First-principles data

InGaZnO4 in a low-density amorphous state at 5.53 g/cm³, 24 In atoms, defect-free, quenched sample 5; r2SCAN (remark: not checked against measurements; a learned potential made the glass); σ of the initial-state In 1s CLS over atoms: 0.30 eV; lowest initial-state In 1s BE shift relative to the site average: -0.39 eV; highest initial-state In 1s binding energy minus the mean for the same atoms: 0.78 eV